Calculated properties

At the PBEsol on HSE06 geometries level, Os on Sn's site in rutile SnO2 in P42/mnm (charge +3, spin 1/2, about D2h symmetry, nucleus: Sn with 6 O at 2.03 to 2.23 Å, 3.8 Å from the atom with the most spin, mean of 4 alike) (remark: the isotropic part lacks core polarization) shows an isotropic ¹¹⁹Sn hyperfine coupling constant A_iso of -31.5 MHz and an anisotropic ¹¹⁹Sn hyperfine coupling constant b (A∥ = a + 2b) of -3.78 MHz.